Simulation summary

With r2SCAN+rVV10, we obtain for the potassium platinum iodide K₂PtI₆ (No. 14) a density of 5.15 g/cm³, an energy above competing phases of -32 meV/atom and a cohesive energy of 2.73 eV/atom. In experiments on K2PtI6 (cubic, Fm-3m), the density is 5.18 g/cm³ (printed as specific gravity).
With r²SCAN, we obtain for CaLaRu2Ga2 (P4mm) a density of 6.51 g/cm³, an energy above competing phases of -16 meV/atom, a cohesive energy of 4.56 eV/atom and a states at Fermi level of 0.50 per eV per atom.
With r²SCAN, we obtain for the aluminum boride AlB₂ (No. 191) a density of 3.18 g/cm³, an energy above competing phases of 18 meV/atom, a cohesive energy of 5.37 eV/atom and a states at Fermi level of 0.12 per eV per atom. Experiment gives it a density of 3.19 g/cm³ (298 K).
Calculations on D022 HfAl₃ with r²SCAN yield a density of 6.33 g/cm³, an energy above competing phases of 14 meV/atom, a cohesive energy of 4.71 eV/atom and a states at Fermi level of 0.29 per eV per atom.
Calculations on Ag2HfBr6 (R-3) with r2SCAN+D4 yield a density of 5.58 g/cm³ and an energy above competing phases of 3 meV/atom.
Calculations on rhombohedral perovskite BiAlO₃ with r2SCAN+D4 yield a density of 8.57 g/cm³ and an energy above competing phases of 38 meV/atom. In experiments on it, the density is 8.201 g/cm³ (perovskite, from unit-cell volume).
Calculations on the radium actinium gallium oxide RaAcGaO₄ (No. 107) with r²SCAN yield a density of 9.12 g/cm³, an energy above competing phases of 70 meV/atom and a cohesive energy of 5.56 eV/atom.
With r2SCAN+rVV10, we obtain for the silver zirconium chloride Ag₂ZrCl₆ (No. 148) a density of 3.99 g/cm³, an energy above competing phases of 10 meV/atom and a cohesive energy of 3.74 eV/atom.